First-principles data

Within hybrid DFT (HSE06), Cu_Ru in B2 ruthenium monosilicide (on 1 of 16 sublattice sites) is found to have a substitution energy E_sub of 3.3 eV.
Ti_V in D022 VPd3 (on 1 of 8 sublattice sites) was studied in r2SCAN+D3(BJ)-ATM (remark: doubtful: it includes the strain energy of another functional's geometry), where its substitution energy E_sub equals -1.5 eV.
Within hybrid DFT (HSE06), Pt substituting for Ir (site 2 of 2) in TaIr in Pmma (1 in 12) is found to have a substitution energy E_sub of -0.2 eV.
As substituting for Nb (8-fold site) in Nb5Si3 in P63/mcm (1 in 20) was studied in DFT (PBEsol), where its substitution energy E_sub equals 2.2 eV.
Within hybrid DFT (HSE06), S substituting for Cl in Cs2LiRhCl6 in P-3m1 (1 in 18) is found to have a substitution energy E_sub of 2.3 eV.
Within PET-OMat-S (machine-learned potential), Li_Mo in molybdenite (moly disulfide) in P63/mmc, #194 (on 1 of 8 sublattice sites) (remark: doubtful: it includes the strain energy of another functional's geometry) is found to have a substitution energy E_sub of 3.9 eV.
Mn substituting for Co in SrVCoP2 in I-4m2 (1 in 5) was studied in r2SCAN+rVV10 (remark: doubtful: it includes the strain energy of another functional's geometry), where its substitution energy E_sub equals -0.1 eV.
Within r2SCAN+SOC, Pt_Au in tetragonal La2AuIn8 in P4/mmm, #123 (on 1 of 4 sublattice sites) is found to have a substitution energy E_sub of -1.0 eV.